Calculated properties

r2SCAN+rVV10 run on wurtzite AlN co-doped with Mg (8.33% of cation sites) and Si (8.33% of cation sites), biaxially strained (+1%) (0001) film, single Al40Mg4Si4N48 SQS, coherent polarization reversal through the layered hexagonal phase (remark: not checked against measurements) finished: activation barrier for ferroelectric switching = 346.3 meV per formula unit, ΔE(reversed − initial), same dopant site occupancy = 2.1 meV per formula unit, spontaneous polarisation along c, taken as half the switched charge = 130.4 μC/cm²
r2SCAN+rVV10 run on polar orthorhombic (Pca21) ZrO2 with Zn on 3.12% of the cation sites and compensating vacancies on 1.56% of the O sites, (111) film at -2% biaxial strain, one quasi-random Zr31ZnO63 cell, uniform polarization reversal with the polar and spacer layers swapping roles (remark: not checked against measurements) finished: activation barrier for ferroelectric switching = 39.0 meV per formula unit, ΔE(reversed − initial), same dopant site occupancy = 26.9 meV per formula unit, spontaneous polarisation along c, taken as half the switched charge = 54.1 μC/cm², spontaneous polarization in the film thickness direction = 32.3 μC/cm²
r2SCAN+rVV10 run on polar orthorhombic (Pca21) ZrO2 with Mg on 6.25% of the cation sites and Ta on 12.5% of the cation sites, zero pressure, single Zr26Ta4Mg2O64 SQS realization, uniform (no nucleation or domain walls) switching through the tetragonal phase (remark: not checked against measurements) finished: activation barrier for ferroelectric switching = 38.1 meV per formula unit, ΔE(reversed − initial), same dopant site occupancy = -6.8 meV per formula unit, spontaneous polarisation along c, taken as half the switched charge = 51.9 μC/cm²
GGA-PBEsol run on polar orthorhombic (Pca21) ZrO2 with Ba on 6.25% of the cation sites and compensating vacancies on 3.12% of the O sites, (001) film at +2% biaxial strain, one quasi-random Zr30Ba2O62 cell, lowest unconstrained path found for polarization reversal in 32 formula units (remark: not checked against measurements) finished: activation barrier for ferroelectric switching = 37.9 meV per formula unit
r2SCAN+rVV10 run on Zn-doped polar orthorhombic Hf0.5Zr0.5O2 (Pca2₁) with Zn on 3.12% of cation sites and charge-compensating vacancies on 1.56% of O sites, ε = +2% (biaxial), (001) film, Zr16Hf15ZnO63 SQS supercell, uniform P reversal along the tetragonal-mediated path (remark: not checked against measurements; the band's highest image may be no saddle; the tetragonal structure is no minimum here, so the path may pass by others) finished: activation barrier for ferroelectric switching = 44.8 meV per formula unit
GGA-PBEsol run on wurtzite GaN alloyed with Gd at 33.3% of the cation sites, biaxially strained (0%) (0001) film, single Ga32Gd16N48 SQS, coherent polarization reversal through the layered hexagonal phase (remark: not checked against measurements) finished: activation barrier for ferroelectric switching = 330.4 meV per formula unit, ΔE(reversed − initial), same dopant site occupancy = 0.9 meV per formula unit
HSE06 on r2SCAN+rVV10 geometries run on wurtzite AlN co-doped with Mg (16.7% of cation sites) and Ti (16.7% of cation sites), (0001) epitaxial film, 0% biaxial strain, alloy modeled by one Al32Mg8Ti8N48 SQS, polarization reversal of 48 formula units along the lowest path found without constraints (remark: not checked against measurements) finished: activation barrier for ferroelectric switching = 65.9 meV per formula unit
LDA run on polar orthorhombic (Pca21) ZrO2 with Ca on 3.12% of the cation sites and Nb on 6.25% of the cation sites, stress-free, one quasi-random Zr29Nb2CaO64 cell, lowest unconstrained path found for polarization reversal in 32 formula units (remark: not checked against measurements) finished: activation barrier for ferroelectric switching = 28.2 meV per formula unit
LDA run on polar orthorhombic (Pca21) Hf0.5Zr0.5O2 with Ce on 12.5% of the cation sites, (111) film at +2% biaxial strain, one quasi-random Hf14Zr14Ce4O64 cell, uniform polarization reversal through the tetragonal structure (remark: not checked against measurements) finished: activation barrier for ferroelectric switching = 23.5 meV per formula unit, ΔE(reversed − initial), same dopant site occupancy = -4.9 meV per formula unit, spontaneous polarisation along c, taken as half the switched charge = 45.1 μC/cm²
HSE06 on r2SCAN+rVV10 geometries run on Eu-doped polar orthorhombic HfO2 (Pca2₁) with Eu on 12.5% of cation sites and charge-compensating vacancies on 3.12% of O sites, zero external stress, one special quasi-random Hf28Eu4O62 cell, domain-wall-free switching with interchange of the spacer and polar layers (remark: not checked against measurements) finished: activation barrier for ferroelectric switching = 47.0 meV per formula unit
r²SCAN run on polar orthorhombic (Pca21) ZrO2 with Sr on 6.25% of the cation sites and W on 6.25% of the cation sites, zero pressure, single Zr28Sr2W2O64 SQS realization, uniform (no nucleation or domain walls) switching through the tetragonal phase (remark: not checked against measurements; probably an upper bound) finished: activation barrier for ferroelectric switching = 8.3 meV per formula unit
r²SCAN run on wurtzite AlN with Zn on 16.7% of the cation sites and Zr on 16.7% of the cation sites, (0001) film at -2% biaxial strain, one quasi-random Al32Zn8Zr8N48 cell, lowest unconstrained path found for polarization reversal in 48 formula units (remark: not checked against measurements) finished: activation barrier for ferroelectric switching = 65.9 meV per formula unit
GGA-PBEsol run on Lu-doped polar orthorhombic Hf0.5Zr0.5O2 (Pca2₁) with Lu on 6.25% of cation sites and charge-compensating vacancies on 1.56% of O sites, ε = +2% (biaxial), (111) film, Hf15Zr15Lu2O63 SQS supercell, uniform P reversal along the tetragonal-mediated path (remark: not checked against measurements) finished: activation barrier for ferroelectric switching = 30.7 meV per formula unit, ΔE(reversed − initial), same dopant site occupancy = 6.8 meV per formula unit, spontaneous polarisation along c, taken as half the switched charge = 44.8 μC/cm²
r²SCAN run on polar o-phase of ZrO2 (Pca2₁), (011) film, ε_biax = +3%, homogeneous ferroelectric switching with a tetragonal intermediate structure (remark: not checked against measurements; the tetragonal structure is distorted) finished: activation barrier for ferroelectric switching = 32.6 meV per formula unit, spontaneous polarisation along c, taken as half the switched charge = 40.0 μC/cm²
r2SCAN+rVV10 run on V- and N-doped o-ZrO2 (Pca2₁), V on 6.25% of cation sites and N on 3.12% of anion sites, zero pressure, single Zr30V2O62N2 SQS realization, uniform (no nucleation or domain walls) switching through the tetragonal phase (remark: not checked against measurements) finished: activation barrier for ferroelectric switching = 48.3 meV per formula unit, ΔE(reversed − initial), same dopant site occupancy = 12.4 meV per formula unit, spontaneous polarisation along c, taken as half the switched charge = 48.7 μC/cm²
r2SCAN+rVV10 run on Pca2₁ HfO2 with 12.5% Ti on the cation sites, ε = -2% (biaxial), (111) film, Hf28Ti4O64 SQS supercell, uniform P reversal along the tetragonal-mediated path (remark: not checked against measurements; the tetragonal structure is distorted) finished: activation barrier for ferroelectric switching = 55.7 meV per formula unit, ΔE(reversed − initial), same dopant site occupancy = -2.4 meV per formula unit, spontaneous polarisation along c, taken as half the switched charge = 59.7 μC/cm², spontaneous polarization in the film thickness direction = 35.6 μC/cm²
r²SCAN run on polar orthorhombic (Pca21) HfO2 with Si on 6.25% of the cation sites and Sn on 6.25% of the cation sites, zero external stress, single Hf28Si2Sn2O64 SQS cell, lowest-lying free (unconstrained) switching path found, 32-f.u. cell (remark: not checked against measurements; the polar phase is strongly distorted; the path passes a structure below both polar states; the saddle is unconfirmed) finished: activation barrier for ferroelectric switching = 4.7 meV per formula unit
GGA-PBEsol run on wurtzite AlN co-doped with Ca (8.33% of cation sites) and Zr (8.33% of cation sites), biaxially strained (-3%) (0001) film, single Al40Ca4Zr4N48 SQS, coherent polarization reversal through the layered hexagonal phase (remark: not checked against measurements) finished: activation barrier for ferroelectric switching = 544.7 meV per formula unit, ΔE(reversed − initial), same dopant site occupancy = 17.5 meV per formula unit, spontaneous polarisation along c, taken as half the switched charge = 137.7 μC/cm²
HSE06 on r2SCAN+rVV10 geometries run on Eu-doped polar orthorhombic ZrO2 (Pca2₁) with Eu on 6.25% of cation sites and charge-compensating vacancies on 1.56% of O sites, zero external stress, single Zr30Eu2O63 SQS cell, lowest-lying free (unconstrained) switching path found, 32-f.u. cell (remark: not checked against measurements) finished: activation barrier for ferroelectric switching = 14.3 meV per formula unit
r²SCAN run on wurtzite AlN co-doped with B (16.7% of cation sites) and Lu (16.7% of cation sites), zero external stress, single Al32B8Lu8N48 SQS cell, lowest-lying free (unconstrained) switching path found, 48-f.u. cell (remark: not checked against measurements) finished: activation barrier for ferroelectric switching = 30.1 meV per formula unit
r2SCAN+rVV10 run on Mg-doped polar orthorhombic ZrO2 (Pca2₁) with Mg on 6.25% of cation sites and charge-compensating vacancies on 3.12% of O sites, uniform switching with polar-spacer interchange, (001) film, ε_biax = 0%, one quasirandom Zr30Mg2O62 cell (remark: not checked against measurements; the polar phase is strongly distorted) finished: activation barrier for ferroelectric switching = 30.5 meV per formula unit, ΔE(reversed − initial), same dopant site occupancy = 27.1 meV per formula unit, spontaneous polarisation along c, taken as half the switched charge = 40.1 μC/cm²
LDA run on wurtzite AlN alloyed with Y at 33.3% of the cation sites, (0001) epitaxial film, +1% biaxial strain, alloy modeled by one Al32Y16N48 SQS, polarization reversal of 48 formula units along the lowest path found without constraints (remark: not checked against measurements) finished: activation barrier for ferroelectric switching = 35.0 meV per formula unit
GGA-PBEsol run on polar orthorhombic (Pca21) ZrO2 with Sc on 3.12% of the cation sites and H on 1.56% of the anion sites, stress-free, one quasi-random Zr31ScO63H cell, lowest unconstrained path found for polarization reversal in 32 formula units (remark: not checked against measurements; its saddle is one of uniform reversal) finished: activation barrier for ferroelectric switching = 40.0 meV per formula unit
GGA-PBEsol run on polar orthorhombic (Pca21) Hf0.5Zr0.5O2 with Mg on 6.25% of the cation sites and W on 6.25% of the cation sites, stress-free, one quasi-random Hf14Zr14Mg2W2O64 cell, lowest unconstrained path found for polarization reversal in 32 formula units (remark: not checked against measurements) finished: activation barrier for ferroelectric switching = 34.5 meV per formula unit